DFT results

reaction Ru(C2H5)Cp(CO)2* → RuCp(CO)2* + C2H5* on Ru(10-15) by harmonic transition-state theory on rev-vdW-DF2 (remark: this method missed its lab check on barriers) => log10(k_f/s⁻¹) at 200 °C 2.0, log10(k_f/s⁻¹) at 300 °C 4.1, log10(k_f/s⁻¹) at 400 °C 5.5, log10 of the reverse reaction rate per site in s⁻¹ at unit coverages and 300 °C -14.0, log10 of the reactive uptake coefficient per gas-surface collision at T = 300 °C 0.0
the reaction P2* → 2 P* on Mo(321) by harmonic transition-state theory on RPBE//rev-vdW-DF2 (remark: no saddle, as the path falls straight to the products) => log10(k_f/s⁻¹) at 200 °C 11.4, log10(k_f/s⁻¹) at 300 °C 11.6, log10(k_f/s⁻¹) at 400 °C 11.8, log10 of the reverse reaction rate per site in s⁻¹ at unit coverages and 300 °C -0.8